Calculated properties

* orthorhombic Zn3STe2 (C222, orthorhombic), +2.4% biaxial strain parallel to (001): DFT (PBE) effective mass of electrons 0.09 m₀
* hexagonal ordered Hf0.5Zr0.5N (P-6m2, hexagonal): DFT (PBE) V/N 11.9 Å^3/atom